DFT results

We ran DFT-r2SCAN on Bi3O2F5 (space group Pnma) and found that its effective electron mass in the b direction is 0.63 m_0, its m_e*[100] is 0.81 m_0 and its effective electron mass in the c direction is 0.96 m_0. When NbKO3 (space group No. 99) is calculated with DFT-r2SCAN, the electron effective mass in the ab plane is 0.31 m_0 and the effective electron mass in the c direction is 15 m_0. When V2CrRbO7 (space group No. 13) is calculated with r2SCAN+U, the effective electron mass in the b direction is 4.4 m_0 and the effective electron mass in the c direction is 5.6 m_0. We ran r2SCAN+rVV10 on C6H12O6 (space group No. 4) and found that its electron effective mass at 4° from the c axis is 1.1 m_0, its effective electron mass at 4° to the a* axis is 2.3 m_0 and its effective electron mass in the b direction is 5.3 m_0. We ran r2SCAN+rVV10 on chrysene (C18H12) and found that its electron mass 10° off the a-axis is 0.86 m_0, its effective electron mass in the b direction is 2.1 m_0 and its electron m* at 10° relative to the a–b plane normal is 4.1 m_0. We ran DFT-r2SCAN on SrCuZnP2O8 (space group No. 2) and found that its electron m* at 11° relative to [110] is 13 m_0 and its electron m* at 16° relative to the a–b plane normal is 50 m_0. We ran r2SCAN+rVV10 on C7H4Cu2N6 (space group P212121) and found that its m_e*[100] is 16 m_0 and its effective electron mass in the b direction is 18 m_0. When UPt3Cs2S6 (space group No. 69) is calculated with r2SCAN+rVV10, the m_e*[100] is 1.1 m_0, the effective electron mass in the c direction is 1.4 m_0 and the effective electron mass in the b direction is 18 m_0. We ran r2SCAN+rVV10 on HgPbTl2Br4 (space group No. 12) and found that its electron effective mass at 10° from the c axis is 0.40 m_0 and its conduction-band effective mass normal to that direction is 0.32 m_0. We ran DFT-r2SCAN on Cu2CaGeSe4 (space group No. 121) and found that its electron effective mass in the ab plane is 0.23 m_0 and its effective electron mass in the c direction is 0.17 m_0. When Nb10Sr22O47 (space group No. 1) is calculated with DFT-r2SCAN, the effective electron mass at 14° to the b* axis is 4.7 m_0 and the electron mass 13° off the a-axis is 7.0 m_0. We ran DFT-r2SCAN on CuKF6 (space group No. 166) and found that its electron effective mass in the ab plane is 2.7 m_0 and its effective electron mass in the c direction is 14 m_0.